the gas-phase reaction Zn(acnac)2 → Zn(acnac) + acnac (acnac: 4-methylamino-3-penten-2-onato) was studied in PBE0-D3(BJ) (remark: not checked against measurements), where its reaction enthalpy for bond cleavage at 298 K equals 395.3 kJ/mol and its entropy of reaction, ΔS<sub>rxn</sub> (T = 298 K, P = 1 bar) equals 213 J/(mol K).